DFT results

SrF<sub>2</sub> (strontium difluoride) in Fm-3m, CaF2-type, under pure shear stress on (111) along [11-2] | r²SCAN (remark: this method missed its lab check; in r2SCAN an instability sets in before the peak) | ideal shear strength (ISS) taken as the first peak in true stress 10.7 GPa | normalized ideal shear strength τ<sub>max</sub>/G 0.288
TiSi2 in Cmcm, C49 structure, axes a < c < b, in shear on (010) along [100], other stresses relaxed | r²SCAN (remark: this method missed its lab check; in r2SCAN an instability sets in before the peak) | ideal shear strength (ISS) taken as the first peak in true stress 17.1 GPa | normalized ideal shear strength τ<sub>max</sub>/G 0.142
MgF<sub>2</sub> (magnesium difluoride) in P4<sub>2</sub>/mnm, rutile-type structure, shear on (010) along [001], other stresses relaxed | PBEsol (remark: the same calculation in r2SCAN missed its lab check) | ideal shear strength (ISS) taken as the first peak in true stress 12.7 GPa
Ni2Al3 in P-3m1, D513 structure, in shear on (0001) along [-12-10], other stresses relaxed | PBEsol (remark: the same calculation in r2SCAN missed its lab check; the indices depend on the axes' setting, which may be turned 180° about c from the usual one) | ideal shear strength (ISS) taken as the first peak in true stress 14.3 GPa
InN in P63mc, wurtzite structure, in shear on (0001) along [1-100], other stresses relaxed | RPBE (remark: the same calculation in r2SCAN missed its lab check) | ideal shear strength (ISS) taken as the first peak in true stress 10.1 GPa
Zr (zirconium) in P6<sub>3</sub>/mmc, under (10-10)[-12-10] shear, all other stress components relaxed | PBEsol (remark: the same calculation in r2SCAN missed its lab check) | ideal shear strength (ISS) taken as the first peak in true stress 1.92 GPa
Al<sub>3</sub>Ru<sub>2</sub> in I4/mmm, Os<sub>2</sub>Al<sub>3</sub>-type phase, under pure shear stress on (001) along [010] | PBEsol (remark: the same calculation in r2SCAN missed its lab check) | ideal shear strength (ISS) taken as the first peak in true stress 16.9 GPa
CeO2 in Fm-3m, fluorite-type structure, in shear on (001) along [100], other stresses relaxed | r²SCAN (remark: this method missed its lab check; in r2SCAN an instability sets in before the peak) | ideal shear strength (ISS) taken as the first peak in true stress 16.9 GPa | normalized ideal shear strength τ<sub>max</sub>/G 0.308